DFT results

Within optB88-vdW, rock-salt GaTe (Fm-3m) (-3% uniaxial strain along [111]) is found to have a softest optical mode frequency at q = 0 (negative if unstable) of 71.73 cm⁻¹.
Within SevenNet-0 (machine-learned potential), Ga4PNSb2 (Pmm2) (remark: doubtful: it relaxed to a cell whose proportions differ from the given one's by over 8%) is found to have a softest optical mode frequency at q = 0 (negative if unstable) of 32.36 cm⁻¹.
Within MACE-MPA-0 (machine-learned potential), TiAsH (F-43m) is found to have a softest optical mode frequency at q = 0 (negative if unstable) of -153.0 cm⁻¹.
TaNi2Si2 (I4/mmm) (at 10 GPa) was studied in SevenNet-0 (machine-learned potential), where its softest optical mode frequency at q = 0 (negative if unstable) equals 99.46 cm⁻¹.
RuCoAl (Cmcm) (-0.8% biaxial strain in the (001) plane) was studied in PET-OMat-S (machine-learned potential), where its softest optical mode frequency at q = 0 (negative if unstable) equals 24.23 cm⁻¹.
In5P2As2Sb (Cm) (+1.6% uniaxial strain along [100]) was studied in PET-OMAD-S (machine-learned potential), where its softest optical mode frequency at q = 0 (negative if unstable) equals 40.35 cm⁻¹.
orthorhombic InVO4 was studied in DFT (PBEsol), where its softest optical mode frequency at q = 0 (negative if unstable) equals 101.8 cm⁻¹, its average lattice thermal conductivity at 300 K equals 10.45 W/(m·K) and its directionally averaged lattice thermal conductivity at 300 K without isotope scattering equals 10.46 W/(m·K).
Within DFT (r2SCAN), FeGeF6 (R-3) (remark: doubtful: the run may have ended in a false, metastable or unconverged electronic or spin state) is found to have a softest optical mode frequency at q = 0 (negative if unstable) of -582.5 cm⁻¹.
Within DFT (r2SCAN), Ti3MoRu2 (P4/mmm) (on the lattice of Zr3MoRu2) is found to have a softest optical mode frequency at q = 0 (negative if unstable) of 79.11 cm⁻¹.
Li6S2Se (I4/mmm) was studied in PET-OMAD-S+D3(BJ) (machine-learned potential), where its softest optical mode frequency at q = 0 (negative if unstable) equals 121.7 cm⁻¹.
When Si0.75Ge0.25 (alloy, amorphous) is measured, the thermal conductivity is 0.76 W/(m K) (film, differential 3-omega) and the thermal conductivity is 0.76 W/(m K) (298 K, cross-plane, sputtered film). GeSi3 (P3m1) (at 2 GPa) was studied in DFT (PBEsol), where its softest optical mode frequency at q = 0 (negative if unstable) equals 77.04 cm⁻¹, its average lattice thermal conductivity at 300 K equals 63.62 W/(m·K), its lattice contribution to the thermal conductivity normal to the c axis at 300 K equals 71.58 W/(m·K) and its directionally averaged lattice thermal conductivity at 300 K without isotope scattering equals 71.25 W/(m·K).
Within DFT (PBEsol), Sc3In3GaN7 (R3m) (-1% biaxial strain in the (0001) plane) is found to have a softest optical mode frequency at q = 0 (negative if unstable) of 66.70 cm⁻¹.
CoPt3O6 (Cmmm) (at 2 GPa) was studied in DFT (r2SCAN) (remark: not the ground state), where its softest optical mode frequency at q = 0 (negative if unstable) equals 110.2 cm⁻¹.
AlB2-type ZrB2 (P6/mmm) (-2.4% uniaxial strain along [1-100], other dimensions held) was studied in SevenNet-l3i5 (machine-learned potential), where its softest optical mode frequency at q = 0 (negative if unstable) equals 349.9 cm⁻¹.
Zn2Sn2As3Sb (C2) was studied in MACE-MPA-0 (machine-learned potential), where its softest optical mode frequency at q = 0 (negative if unstable) equals 55.87 cm⁻¹.
Within DFT (r2SCAN), Zn4Al3GaAs4O4 (P1) is found to have a softest optical mode frequency at q = 0 (negative if unstable) of 76.57 cm⁻¹.
Within DFT (PBEsol), Pb5S4Te (R-3m) (-2% biaxial strain in the (11-20) plane) is found to have a softest optical mode frequency at q = 0 (negative if unstable) of 30.80 cm⁻¹.
Within PET-OMat-S (machine-learned potential), HfGaAl (Imma) is found to have a softest optical mode frequency at q = 0 (negative if unstable) of 76.32 cm⁻¹.
ScAgO (P4/nmm) was studied in DFT (PBEsol), where its softest optical mode frequency at q = 0 (negative if unstable) equals 57.15 cm⁻¹.
CdHg3Te4 (P-4m2) (on the lattice of MgHg3Te4) was studied in DFT (r2SCAN), where its softest optical mode frequency at q = 0 (negative if unstable) equals 15.85 cm⁻¹.
RbAg2F3 (Immm) was studied in DFT (PBEsol), where its softest optical mode frequency at q = 0 (negative if unstable) equals 25.96 cm⁻¹.
Within DFT (r2SCAN), CuPS (Pnma) is found to have a softest optical mode frequency at q = 0 (negative if unstable) of 57.44 cm⁻¹, an average lattice thermal conductivity at 300 K of 9.934 W/(m·K) and a directionally averaged lattice thermal conductivity at 300 K without isotope scattering of 10.01 W/(m·K).
Ni2Ag3 (R-3m) (on the lattice of Pt2Ag3) was studied in DFT (r2SCAN), where its softest optical mode frequency at q = 0 (negative if unstable) equals 31.75 cm⁻¹.
K2CdSiTe4 (I-42m) (+2.4% shear strain between [110] and [001]) was studied in DFT (PBEsol), where its softest optical mode frequency at q = 0 (negative if unstable) equals 39.94 cm⁻¹.
LaMn2Si2 (I4/mmm) was studied in DFT (PBEsol), where its softest optical mode frequency at q = 0 (negative if unstable) equals 152.8 cm⁻¹.
α-AuO2F6 (at 1 GPa) was studied in r2SCAN+D3(BJ), where its softest optical mode frequency at q = 0 (negative if unstable) equals 95.52 cm⁻¹.
MoPd3 (Pmmn) was studied in DFT (PBEsol), where its softest optical mode frequency at q = 0 (negative if unstable) equals 109.6 cm⁻¹.
KNa2BiBr6 (R3) (+0.8% biaxial strain in the (0001) plane) was studied in DFT (r2SCAN), where its softest optical mode frequency at q = 0 (negative if unstable) equals 43.92 cm⁻¹.
Within PBE0-1/3, Zn2STe (P3m1) (+3% uniaxial strain along [11-20]) is found to have a softest optical mode frequency at q = 0 (negative if unstable) of 37.27 cm⁻¹.
Cs2SiS3 (C2/m) (-2.25% uniaxial strain along [010]) was studied in DFT (PBEsol), where its softest optical mode frequency at q = 0 (negative if unstable) equals 29.68 cm⁻¹, its mean clamped-ion dielectric constant equals 3.660 and its directionally averaged long-wavelength refractive index equals 1.913.
CsSrH2F (P4/mmm) was studied in r2SCAN+D3(BJ)-ATM, where its softest optical mode frequency at q = 0 (negative if unstable) equals 47.28 cm⁻¹, its mean clamped-ion dielectric constant equals 2.760, its directionally averaged long-wavelength refractive index equals 1.661 and its double refraction (ne − no) equals -0.011.
AgCu2AsTe4 (Pmn21) was studied in DFT (r2SCAN), where its softest optical mode frequency at q = 0 (negative if unstable) equals 31.53 cm⁻¹.